First-principles data

r2SCAN meta-GGA gives alpha-cristobalite SiO2 (P41212) a hole mass (harmonic mean over directions) of 1.797 m_e.
PET-MAD-S 1.6 (machine-learned potential) predicts that orthorhombic TaSi (#65) has a shear modulus (Hill average) of 88.70 GPa, a Young's modulus (Hill average) of 226.4 GPa, a Poisson's ratio (Hill average) of 0.276, a longitudinal speed of sound in a polycrystal of 5.096 km/s, a transverse speed of sound in a polycrystal of 2.834 km/s and an elastic Debye temperature of 375.1 K.
Experimentally, AgGaS2 (I-42d) has a = 5.755, c = 10.28 Å (chalcopyrite, 298 K) and a density of 4.7 g/cm³ (chalcopyrite, 298 K). DFT (PBE) predicts that tetragonal AgGaS2 (initial structure: I-42d) has a lattice constant a of 5.772 Å, a lattice constant c of 10.62 Å, a density of 4.540 g/cm³, a mean distance to the nearest neighbour of 2.378 Å and a shortest distance from Ag to another atom of 2.563 Å.
DFT (PBEsol) predicts that tetragonal SrCoNO2 (#123) has a density of states within about 0.2 eV of the Fermi level of 0.744 states/eV per atom.
MACE-MPA-0 (machine-learned potential) predicts that tetragonal Pb4As (#139) has a volume of 29.8 Å³/atom.
DFT (PBEsol) predicts that orthorhombic Ga2AlAs3 (#44) (ε_biax = +3% in the (001) plane) has a longest distance from Al to its first shell of neighbours of 2.486 Å and a strain normal to the (001) plane of -2.985 %.
DFT (PBE) gives orthorhombic TaOTe (#65) a lowest optical phonon at the zone centre (negative if imaginary) of 60.11 cm⁻¹.
MACE-MPA-0 (machine-learned potential) predicts that rhombohedral InGa2AlSb4 (#160) has a formation energy of -0.14 eV/atom.
DFT (PBEsol) predicts that GaAl2BN4 (P3m1) (at 6 GPa) has a lattice constant a of 2.986 Å, a lattice constant c of 9.692 Å, a density of 4.228 g/cm³, a mean distance to the nearest neighbour of 1.758 Å, a shortest distance from Ga to its first shell of neighbours of 1.878 Å and a longest distance from Ga to its first shell of neighbours of 1.916 Å.
PBE+D3 gives hexagonal In2GaAlO6 (#187) a formation energy of -2.02 eV/atom.
PBE+D3(BJ) predicts that tetragonal MgSn3Cd2O6 (#99) (at p = 1.5 GPa) has a lattice constant a of 3.977 Å, a lattice constant c of 11.83 Å, a density of 6.223 g/cm³, a mean distance to the nearest neighbour of 2.176 Å, a shortest distance from Sn to its first shell of neighbours of 2.249 Å and a longest distance from Sn to its first shell of neighbours of 2.283 Å.
When CdSnO3 (R-3) is measured, the band gap is 3.07 eV (ilmenite). HSE06@PBE gives ilmenite-type CdSnO3 a theoretical band gap of 2.45 eV.
PBE+rVV10L gives orthorhombic BaSrCuO3 (#44) (remark: doubtful: it includes the strain energy of another functional's geometry) a formation energy of -2.03 eV/atom.
When CrTe (P63/mmc) is measured, the saturation moment per atom is 1.2 μB (extrapolated to 0 K). DFT (PBEsol) predicts that NiAs-type CrTe has a magnetic moment of 1.71 μB/atom.
PET-MAD-S 1.6 (machine-learned potential) predicts that tetragonal Na2Ag2SeTe (#99) has a volume of 23.8 Å³/atom.
r2SCAN meta-GGA predicts that AlB2-type ScB2 (uniaxial [1-100] strain of -0.5%) has a lowest optical phonon at the zone centre (negative if imaginary) of 418.8 cm⁻¹.
AM05 gives rhombohedral Ti3HfCN3 (#160) (ε_biax = +4.5% in the (0001) plane) a density of states within about 0.2 eV of the Fermi level of 0.390 states/eV per atom.
PET-OMAD-S (machine-learned potential) predicts that LaY3N4 (Cmmm) has a volume of 15.3 Å³/atom.
HSE06@PBE gives antifluorite Na2S (#225) (ε_biax = +1.6% in the (001) plane) a theoretical band gap of 3.28 eV.
DFT (PBE) gives monoclinic CrMnAl24 (#12) a volume of 16.2 Å³/atom.
DFT (PBEsol) predicts that trigonal Co2PCl (#156) has a magnetic moment of 0.50 μB/atom.
DFT (PBEsol) predicts that orthorhombic NbO2F (#38) (remark: doubtful) has an electron effective mass of 0.46 m_e.
r2SCAN meta-GGA predicts that Na3YBr6 (Fm-3m) (at 6 GPa) has a theoretical band gap of 3.83 eV.
DFT (PBE) predicts that Ga3Nb3N8 (Pm) (+2% biaxial strain in the (100) plane) has a theoretical band gap of 1.61 eV.